V$_{3}$Se$_{4}$ (#12)
functional: r2SCAN+rVV10
energy of formation: -1.1 eV/atom

Ba$_{7}$CaTa$_{32}$O$_{88}$ (#149)
functional: r²SCAN
energy of formation: -3.2 eV/atom

SrMg9Pt2 (I41/amd)
functional: GGA-PBEsol
energy of formation: -0.4 eV/atom

Li$_{2}$CdGeSe$_{4}$ (#31)
functional: r2SCAN+rVV10
energy of formation: -0.9 eV/atom

CsBaNbSe4 (P21/m)
functional: r2SCAN+rVV10
energy of formation: -1.5 eV/atom

Ag$_{40}$SnSi$_{7}$O$_{32}$ (#8)
functional: HSEsol
energy of formation: -0.8 eV/atom

Cs4Au4Se7 (Pmc21), no spin
functional: r²SCAN
energy of formation: -0.7 eV/atom

pyroxene SrCoGe$_{2}$O$_{6}$
functional: r²SCAN
energy of formation: -2.0 eV/atom

LiSc3O4 (I4/mmm)
functional: r2SCAN+rVV10
energy of formation: -3.3 eV/atom

Ca3MgTi8F40 (Cm)
functional: PBE0
energy of formation: -3.7 eV/atom

FeCoSi2 (P21)
functional: GGA-PBEsol
energy of formation: -0.7 eV/atom

Sc$_{2}$PS (#166)
functional: r²SCAN
energy of formation: -2.0 eV/atom

Ti$_{2}$Bi (#139)
functional: r2SCAN+rVV10
energy of formation: -0.2 eV/atom

WIn3Al8Sb12 (P1)
functional: r2SCAN+rVV10
energy of formation: -0.1 eV/atom

Sr$_{2}$Pt$_{3}$ (#64)
functional: r²SCAN
energy of formation: -0.9 eV/atom

Ba$_{3}$Al$_{2}$P$_{4}$ (#62)
functional: r²SCAN
energy of formation: -1.2 eV/atom

SrZr$_{3}$N$_{4}$ (#139)
functional: r²SCAN
energy of formation: -1.6 eV/atom

SrTe$_{2}$ (#205)
functional: r2SCAN+rVV10
energy of formation: -1.2 eV/atom

Y$_{16}$PdAl$_{15}$O$_{48}$ (#2)
functional: GGA-PBEsol
energy of formation: -3.3 eV/atom

Pr$_{2}$Rh$_{5}$Sn$_{4}$ (#69)
functional: r²SCAN
energy of formation: -0.6 eV/atom

Zn8In7BP8S8 (R3m)
functional: B3LYP
energy of formation: -0.6 eV/atom

Pt$_{3}$SnBi$_{2}$ (#63)
functional: r²SCAN
energy of formation: -0.4 eV/atom

Sc$_{2}$AuGe (#11)
functional: r²SCAN
energy of formation: -0.9 eV/atom

SrCu$_{2}$Zn$_{3}$ (#63)
functional: r²SCAN
energy of formation: -0.2 eV/atom